Simulation summary

Within a collision-limit estimate on ωB97M-V//PBE0-D3(BJ), the gas-phase reaction In(CH2SiMe3)Cl2 → InCl2 + CH2SiMe3 (remark: not checked against measurements) is found to have a log10 k_∞ (s⁻¹), upper bound, 200 °C of -10.3, a log10 k_∞ (s⁻¹), upper bound, 300 °C of -5.0 and a log10 k_∞ (s⁻¹), upper bound, 400 °C of -1.3. Within a collision-limit estimate on CCSD(T)//PBE0-D3(BJ), the gas-phase reaction Si3H8 → SiH(SiH3)2 + H (remark: not checked against measurements) is found to have a log10 k_∞ (s⁻¹), upper bound, 200 °C of -22.8, a log10 k_∞ (s⁻¹), upper bound, 300 °C of -15.8 and a log10 k_∞ (s⁻¹), upper bound, 400 °C of -10.9.